{"compound": "Cs1 Rh1 Se2", "space_group": "R3m", "system": "neutral missing selenium atom (site 1 of 2), pure-element reservoirs, 28-atom supercell", "method": "DFT (r2SCAN)", "formation energy E_f [eV]": 2.85}
{"compound": "In1 Ir4 O14 Y3", "space_group": "R-3m", "method": "DFT (r2SCAN)", "mean atomic volume [Å^3/atom]": 11.8}
{"compound": "Bi1 Ge1 Y1", "space_group": "Cmcm", "system": "(001) slab, 10.4 Å thick film", "method": "DFT (r2SCAN)", "E_vac − EF [eV]": 4.10}
{"compound": "Ni1 Pd5", "space_group": "P4/mmm", "method": "PET-OMat-S (machine-learned potential)", "G_VRH [GPa]": 49.52, "aggregate Young's modulus Y (VRH) [GPa]": 134.9, "single-crystal elastic constant C11 [GPa]": 241.6, "single-crystal elastic constant C12 [GPa]": 103.4, "single-crystal elastic constant C13 [GPa]": 148.3, "single-crystal elastic constant C33 [GPa]": 189.2}
{"compound": "Mg1 Pt1 Sc1", "space_group": "Pnma", "system": "(001) slab, 12.4 Å thick film", "method": "DFT (LDA)", "E_vac − EF [eV]": 3.60}
{"compound": "Au1 La1 N1", "space_group": "P4/nmm", "system": "neutral missing nitrogen atom, calculated in a cell of 24 atoms", "method": "MS0", "density of states within about 0.4 eV of the Fermi energy [states/eV per atom]": 0.298}
{"compound": "Ba3 P4 Zn2", "space_group": "C2/m", "system": "zinc-site gallium, 1 in every 8 substituted", "method": "DFT (PBEsol)", "substitutional energy [eV]": 0.05}
{"compound": "Ni12 Pt2 Si7", "space_group": "P-6", "method": "HSEsol", "remark": "doubtful: it relaxed to a cell whose proportions differ from the given one's by over 8%", "density of states within about 0.4 eV of the Fermi energy [states/eV per atom]": 0.206}
{"compound": "trirutile WV2O6", "system": "oxygen-site nitrogen (site 2 of 2), 4.17% N substitution", "method": "hybrid DFT (HSE06)", "remark": "doubtful: the cell isn't fully relaxed", "density of states within about 0.4 eV of the Fermi energy [states/eV per atom]": 0.000, "total spin magnetic moment of the cell [Bohr magnetons]": 15, "highest spin magnetic moment among all atomic sites [Bohr magnetons]": 1.664}
{"compound": "Cr3 Ge1", "space_group": "Pm-3n", "system": "chromium-site gold, 1 in every 24 substituted", "method": "OFR2", "remark": "doubtful: it includes the strain energy of another functional's geometry", "substitutional energy [eV]": 2.73}
{"compound": "In2 Rh1", "space_group": "P4/mmm", "method": "DFT (r2SCAN)", "cell parameter a [Å]": 4.598, "c-axis lattice parameter [Å]": 3.000}
{"compound": "Al1 C4 Ti1 V2", "space_group": "C2/m", "method": "HSEsol", "density of states within about 0.2 eV of the Fermi energy [states/eV per atom]": 0.212}